Task: estimate the r²SCAN result for Zr8C4O3 [C2/m, No. 12].
Answer: single-crystal elastic constant C11 396 GPa, single-crystal elastic constant C12 110 GPa, single-crystal elastic constant C13 110 GPa, single-crystal elastic constant C22 371 GPa, single-crystal elastic constant C23 102 GPa and single-crystal elastic constant C33 399 GPa

Q: What does r²SCAN give for Sc3MoAl8 [R3m]?
A: The single-crystal elastic constant C11 is 229 GPa, the single-crystal elastic constant C12 is 49.9 GPa, the single-crystal elastic constant C13 is 54.6 GPa, the single-crystal elastic constant C33 is 212 GPa, the single-crystal elastic constant C44 is 93.3 GPa and the single-crystal elastic constant C14 is 4.3 GPa.

Task: estimate the r²SCAN result for PrSi2 [I41/amd].
Answer: single-crystal elastic constant C11 122 GPa, single-crystal elastic constant C12 43.5 GPa, single-crystal elastic constant C13 75.4 GPa, single-crystal elastic constant C33 144 GPa, single-crystal elastic constant C44 37.3 GPa and single-crystal elastic constant C66 33.9 GPa

Q: What does r²SCAN give for KPrF4 [Pnma]?
A: The single-crystal elastic constant C11 is 106 GPa, the single-crystal elastic constant C12 is 49.7 GPa, the single-crystal elastic constant C13 is 46.3 GPa, the single-crystal elastic constant C22 is 136 GPa, the single-crystal elastic constant C23 is 36.3 GPa and the single-crystal elastic constant C33 is 79.4 GPa.

Task: estimate the r²SCAN result for H-type La2Si2O7 [P-1].
Answer: single-crystal elastic constant C45 0.0 GPa, single-crystal elastic constant C46 6.1 GPa and single-crystal elastic constant C56 4.4 GPa

Task: estimate the r²SCAN result for Ni3Zn2Si [Cmmm, No. 65].
Answer: single-crystal elastic constant C11 291 GPa, single-crystal elastic constant C12 78.3 GPa, single-crystal elastic constant C13 172 GPa, single-crystal elastic constant C22 280 GPa, single-crystal elastic constant C23 169 GPa and single-crystal elastic constant C33 177 GPa

Q: What does r²SCAN give for Pd3Au2Ga2 [C2/m, No. 12]?
A: The single-crystal elastic constant C44 is 35.7 GPa, the single-crystal elastic constant C55 is 20.7 GPa, the single-crystal elastic constant C66 is 64.7 GPa, the single-crystal elastic constant C15 is 7.4 GPa, the single-crystal elastic constant C25 is 21.1 GPa and the single-crystal elastic constant C35 is 20.0 GPa.

Task: estimate the r²SCAN result for HfRu3Ga2 [P-3m1, No. 164].
Answer: single-crystal elastic constant C11 365 GPa, single-crystal elastic constant C12 149 GPa, single-crystal elastic constant C13 141 GPa, single-crystal elastic constant C33 390 GPa, single-crystal elastic constant C44 88.5 GPa and single-crystal elastic constant C14 2.1 GPa

Task: estimate the r²SCAN result for ScRh4ZnAl2 [P4/mmm, No. 123].
Answer: single-crystal elastic constant C11 324 GPa, single-crystal elastic constant C12 120 GPa, single-crystal elastic constant C13 129 GPa, single-crystal elastic constant C33 323 GPa, single-crystal elastic constant C44 96.2 GPa and single-crystal elastic constant C66 101 GPa

Q: What does r2SCAN+U give for Mn3VO8 [Cmc21]?
A: The single-crystal elastic constant C11 is 307 GPa, the single-crystal elastic constant C12 is 91.5 GPa, the single-crystal elastic constant C13 is 92.3 GPa, the single-crystal elastic constant C22 is 297 GPa, the single-crystal elastic constant C23 is 92.7 GPa and the single-crystal elastic constant C33 is 225 GPa.

Q: What does r²SCAN give for BaSr2Cu2 [P4/mbm, No. 127]?
A: The single-crystal elastic constant C11 is 35.9 GPa, the single-crystal elastic constant C12 is 14.8 GPa, the single-crystal elastic constant C13 is 13.9 GPa, the single-crystal elastic constant C33 is 35.6 GPa, the single-crystal elastic constant C44 is 13.8 GPa and the single-crystal elastic constant C66 is 11.7 GPa.

Task: estimate the r²SCAN result for Sc4Co2In5 [P2/m].
Answer: single-crystal elastic constant C44 53.3 GPa, single-crystal elastic constant C55 37.6 GPa, single-crystal elastic constant C66 59.3 GPa, single-crystal elastic constant C15 -12.1 GPa, single-crystal elastic constant C25 -0.6 GPa and single-crystal elastic constant C35 7.0 GPa

Q: What does r²SCAN give for Y2Co2NiB6 [Cmmm, No. 65]?
A: The single-crystal elastic constant C11 is 378 GPa, the single-crystal elastic constant C12 is 122 GPa, the single-crystal elastic constant C13 is 124 GPa, the single-crystal elastic constant C22 is 415 GPa, the single-crystal elastic constant C23 is 90.9 GPa and the single-crystal elastic constant C33 is 389 GPa.

Task: estimate the r2SCAN+rVV10 result for La8NSe4S3 [R-3m].
Answer: single-crystal elastic constant C11 138 GPa, single-crystal elastic constant C12 45.0 GPa, single-crystal elastic constant C13 63.4 GPa, single-crystal elastic constant C33 122 GPa, single-crystal elastic constant C44 64.4 GPa and single-crystal elastic constant C14 -27.1 GPa

Task: estimate the r²SCAN result for Rh2CuAl8 [C2/m, No. 12].
Answer: single-crystal elastic constant C44 37.1 GPa, single-crystal elastic constant C55 69.5 GPa, single-crystal elastic constant C66 29.3 GPa, single-crystal elastic constant C15 1.3 GPa, single-crystal elastic constant C25 -6.7 GPa and single-crystal elastic constant C35 9.0 GPa

Q: What does r²SCAN give for HfZrPt [Pnma, No. 62]?
A: The single-crystal elastic constant C44 is 55.5 GPa, the single-crystal elastic constant C55 is 46.3 GPa and the single-crystal elastic constant C66 is 64.9 GPa.

Task: estimate the r²SCAN result for La2Ni2Ge [Immm, No. 71].
Answer: single-crystal elastic constant C11 137 GPa, single-crystal elastic constant C12 54.2 GPa, single-crystal elastic constant C13 86.2 GPa, single-crystal elastic constant C22 134 GPa, single-crystal elastic constant C23 64.1 GPa and single-crystal elastic constant C33 104 GPa

Task: estimate the r2SCAN+rVV10 result for C25H34O3 [P1, No. 1].
Answer: single-crystal elastic constant C24 -4.5 GPa, single-crystal elastic constant C25 2.2 GPa, single-crystal elastic constant C26 0.1 GPa, single-crystal elastic constant C34 -2.5 GPa, single-crystal elastic constant C35 1.2 GPa and single-crystal elastic constant C36 -2.2 GPa

Q: What does r²SCAN give for ytterbium hexaboride (YbB6) [Pm-3m, No. 221]?
A: The single-crystal elastic constant C11 is 466 GPa, the single-crystal elastic constant C12 is 8.2 GPa and the single-crystal elastic constant C44 is 42.2 GPa.
In the lab, YbB6 (Pm-3m) shows a C11 of 335 GPa (single crystal, 200 K, ultrasonic), a C12 of 81 GPa (single crystal, 200 K, ultrasonic) and a C44 of 41 GPa (single crystal, 200 K, ultrasonic).

Q: What does r2SCAN+rVV10 give for Rb3BP2 [C2/c, No. 15]?
A: The single-crystal elastic constant C46 is 2.4 GPa.

Task: estimate the r²SCAN result for Li2AlO(BO3) [P21/c, No. 14].
Answer: single-crystal elastic constant C11 93.7 GPa, single-crystal elastic constant C12 66.8 GPa, single-crystal elastic constant C13 66.9 GPa, single-crystal elastic constant C22 159 GPa, single-crystal elastic constant C23 58.5 GPa and single-crystal elastic constant C33 147 GPa

Task: estimate the r²SCAN result for TiSn7O16 [Immm, No. 71].
Answer: single-crystal elastic constant C11 429 GPa, single-crystal elastic constant C12 11.1 GPa, single-crystal elastic constant C13 154 GPa, single-crystal elastic constant C22 423 GPa, single-crystal elastic constant C23 153 GPa and single-crystal elastic constant C33 440 GPa

Task: estimate the r2SCAN+rVV10 result for Ba2AuP3 [P21/c, No. 14].
Answer: single-crystal elastic constant C44 28.7 GPa, single-crystal elastic constant C55 28.5 GPa, single-crystal elastic constant C66 33.6 GPa, single-crystal elastic constant C15 -0.7 GPa, single-crystal elastic constant C25 -4.7 GPa and single-crystal elastic constant C35 -1.6 GPa

Q: What does r²SCAN give for Ca2LaZn [I4/mmm]?
A: The single-crystal elastic constant C11 is 51.8 GPa, the single-crystal elastic constant C12 is 18.1 GPa, the single-crystal elastic constant C13 is 17.5 GPa, the single-crystal elastic constant C33 is 39.4 GPa, the single-crystal elastic constant C44 is 19.1 GPa and the single-crystal elastic constant C66 is 21.2 GPa.

Q: What does r2SCAN+rVV10 give for Ba2Mg2Bi3 [C2/m]?
A: The single-crystal elastic constant C44 is 27.7 GPa, the single-crystal elastic constant C55 is 24.8 GPa, the single-crystal elastic constant C66 is 18.1 GPa, the single-crystal elastic constant C15 is -6.7 GPa, the single-crystal elastic constant C25 is 3.4 GPa and the single-crystal elastic constant C35 is -1.2 GPa.

Q: What does r²SCAN give for La2MgO4 [Cmce]?
A: The single-crystal elastic constant C44 is 82.5 GPa, the single-crystal elastic constant C55 is 96.5 GPa and the single-crystal elastic constant C66 is 77.8 GPa.

Task: estimate the r²SCAN result for CuPd3Te6 [R3].
Answer: single-crystal elastic constant C15 3.5 GPa

Q: What does r2SCAN+U give for SmCu3Fe4O12 [Im-3, No. 204]?
A: The single-crystal elastic constant C11 is 348 GPa, the single-crystal elastic constant C12 is 141 GPa and the single-crystal elastic constant C44 is 104 GPa.

Task: estimate the r²SCAN result for Rh3Bi [Pm-3m, No. 221].
Answer: single-crystal elastic constant C11 301 GPa, single-crystal elastic constant C12 150 GPa and single-crystal elastic constant C44 110 GPa

Q: What does r²SCAN give for arsenopyrite (iron arsenide sulfide)?
A: The single-crystal elastic constant C44 is 122 GPa, the single-crystal elastic constant C55 is 111 GPa, the single-crystal elastic constant C66 is 136 GPa, the single-crystal elastic constant C15 is 13.4 GPa, the single-crystal elastic constant C25 is -17.4 GPa and the single-crystal elastic constant C35 is -26.6 GPa.

Q: What does r²SCAN give for Ti8GeSb2 [C2/m, No. 12]?
A: The single-crystal elastic constant C11 is 214 GPa, the single-crystal elastic constant C12 is 68.1 GPa, the single-crystal elastic constant C13 is 63.6 GPa, the single-crystal elastic constant C22 is 214 GPa, the single-crystal elastic constant C23 is 91.4 GPa and the single-crystal elastic constant C33 is 187 GPa.

Q: What does r²SCAN give for LaNiCuSi2 [P4/nmm, No. 129]?
A: The single-crystal elastic constant C11 is 227 GPa, the single-crystal elastic constant C12 is 50.7 GPa, the single-crystal elastic constant C13 is 89.1 GPa, the single-crystal elastic constant C33 is 194 GPa, the single-crystal elastic constant C44 is 93.8 GPa and the single-crystal elastic constant C66 is 53.7 GPa.